DFT results

HfTi2Al2 in P4/mbm, (100) surface, 7.4 Å film by optB88-vdW → density of states N(E) averaged over approximately EF ± 0.2 eV 1.259 states/eV per atom
PrSn3, (111) thin film, about 8 Å thick, with Pb for the outermost Sn by DFT-PBEsol → work function 3.81 eV
MgScPdNi in F-43m, neutral Sc_Mg defect, 32-atom cell, from the pure elements by hybrid DFT (HSE06) (remark: doubtful: it includes the strain energy of another functional's geometry) → defect formation enthalpy ΔHf -0.34 eV
Ba3CuIn in C2/m, (110) surface, 8.4 Å film by DFT-PBEsol → surface energy per unit area 0.38 J/m²
SrMg4AgZn2 in R-3m, In_Ag defect, 1 in 4 by AM05 (remark: doubtful: it includes the strain energy of another functional's geometry) → substitutional energy 0.28 eV
WCr2 in P63/mmc, (10-10) surface, 12.4 Å film by hybrid DFT (HSE06) → work function 4.49 eV
Mn3Co in I4/mmm by MACE-MPA-0 (machine-learned potential) → single-crystal elastic constant C44 149.8 GPa, Poisson's ratio (Voigt–Reuss–Hill average) 0.213, longitudinal wave speed cL in a polycrystal 5.722 km/s, polycrystalline shear wave velocity 3.456 km/s, ΘD (elastic) 513.2 K
MoCo3Si5 in I-4m2, neutral Co_i defect, 36-atom cell by DFT (r2SCAN) → largest host-atom relaxation distance 0.111 angstrom
Tl2ReBr6 in C2/m, atomically thin sheet, 1 layer by r²SCAN+rVV10 (remark: not the ground state) → VBM depth below vacuum 6.17 eV
B2CS in I-42d, (110) surface, 8.8 Å film by DFT (LDA) (remark: doubtful: it includes the strain energy of another functional's geometry) → surface energy per unit area 1.99 J/m²
BiAs3S6 in P21/m, atomically thin sheet, 2 layers by r²SCAN+rVV10+SOC → theoretical bandgap 0.86 eV
SnGe3 in Pmm2 by DFT-PBEsol → density of states N(E) averaged over approximately EF ± 0.4 eV 0.121 states/eV per atom
AlB2-type YB2, Bi_Y defect, 1 in 8 by TM (remark: doubtful: it includes the strain energy of another functional's geometry) → substitutional energy 3.64 eV
TiCu4ZnAl2 in P4/mmm, neutral v_Cu defect, 32-atom cell by vdW-DF2 → density of states N(E) averaged over approximately EF ± 0.4 eV 0.438 states/eV per atom
Sr2MnSi2O7 in P-421m, neutral Mn vacancy, 48-atom cell by hybrid DFT (HSE06) → theoretical largest Eg near the Fermi energy 2.325 eV, theoretical energy gap between occupied and unoccupied states 2.325 eV, total spin magnetic moment of the cell 13 μB, maximum atom-resolved spin moment 4.241 μB
TiNi4P2 in P42/mnm, (001) surface, 3.5 Å film by DFT-PBEsol → work function 4.84 eV
FrLiZnSe2 in I-4m2 by DFT-PBEsol → cell length a 4.182 angstrom, lattice parameter c 14.65 angstrom, mass density 5.875 g/cc, average nearest-neighbor distance 2.759 angstrom, average nearest-neighbor distance around Zn (CN = 4) 2.519 angstrom
KLaSSe in R3m, (11-20) surface, 8.6 Å film by r²SCAN+SOC → VBM depth below vacuum 4.65 eV
La5Y3Bi4As2Te2 in Cm by MACE-MPA-0 (machine-learned potential) → Voigt–Reuss–Hill shear modulus 30.62 GPa, Hill Young's modulus EH 76.81 GPa, Γ-point frequency of the computational cell's topmost phonon branch 156.2 cm-1, ΔE_mix vs. P2/m La4Bi2AsTe and P2/m Y4Bi2AsTe 17.74 meV/atom, Poisson's ratio (Voigt–Reuss–Hill average) 0.254, longitudinal wave speed cL in a polycrystal 3.632 km/s
SrAg2SnS2Se2 in C2 by hybrid DFT (HSE06) → volume per atom 26.0 Å^3/atom
Ta3Ga2N in P4132, (001) surface, 3.5 Å film by DFT (r2SCAN) → work function 3.97 eV
SnSb2Te4 in R-3m, As_Sn defect, 1 in 4 by DFT (r2SCAN) (remark: doubtful: it includes the strain energy of another functional's geometry) → substitutional energy 1.48 eV
CsKMg2Sb2 in P4mm, neutral Cs-on-K antisite, 24-atom cell, from the pure elements by hybrid DFT (HSE06) (remark: doubtful: it includes the strain energy of another functional's geometry) → defect formation enthalpy ΔHf -0.02 eV
NaLaHf2O6 in Imm2, Nb_Hf defect, 1 in 8 by DFT (r2SCAN) → total spin magnetic moment of the cell 1 μB, maximum atom-resolved spin moment 0.465 μB
Ca4SnP in P4/mmm by r²SCAN+SOC (remark: doubtful: it includes the strain energy of another functional's geometry) → formation energy -0.88 eV atom⁻¹
Mg4PtPdGe2 in P-6m2 by hybrid DFT (HSE06) (remark: doubtful: it includes the strain energy of another functional's geometry) → formation energy -0.59 eV atom⁻¹
Ba2InPbP, (010) film, about 10 Å thick (on the ordered crystal's own axes) by hybrid DFT (HSE06) (remark: doubtful: this k-mesh is coarse for a metal) → electron affinity χ 2.97 eV
HfWO4 in Cmmm, (100) surface, 13.5 Å film by OFR2 (remark: doubtful: it includes the strain energy of another functional's geometry) → surface energy per unit area 0.96 J/m²
LiOsCl6 in C2/m, neutral Cl_Li defect, 32-atom cell by r²SCAN+rVV10 → total spin magnetic moment of the cell 0.000 μB, maximum atom-resolved spin moment 1.708 μB
Ti3CN2 in Cmcm, (110) surface, 8.0 Å film by DFT (r2SCAN) → surface energy per unit area 2.23 J/m²
ScRuC2 in P4/nmm by DFT (r2SCAN) → density of states N(E) averaged over approximately EF ± 0.4 eV 0.477 states/eV per atom
Hf3Zr2C2N3 in I4mm, (110) surface, 9.1 Å film by r²SCAN+SOC → work function 2.54 eV